Calculated properties

initially bare amorphous Al2O3, after replacing 7.2 O per nm² by S, 1.11 nm² cell; r²SCAN+rVV10 (remark: a rebuilt layer, which a real surface needn't reach; one patch of a glass that a learned potential made); number of broken back bonds per cell: 4
initially bare 4H-SiC(11-20), after adsorbing 3.7 F per nm², 1.07 nm² cell; r²SCAN+rVV10; number of broken back bonds per cell: 0